Simulation summary

1. Ba2La2Co4O11 in Pmmm, (010) face, top layer Ba2O2, then 2 Co and, on the other side, top layer 2 Co, then O: r²SCAN surface energy averaged over both terminations 0.96 J/m^2, mean surface stress (fxx + fyy)/2 (tension positive) 2.0 N/m
2. AgCuHgSnSe4 in I-4, (101) face, top layer a half-occupied layer of Cu, then Se: r2SCAN+rVV10 surface energy averaged over both terminations 0.43 J/m^2, mean surface stress (fxx + fyy)/2 (tension positive) 0.0 N/m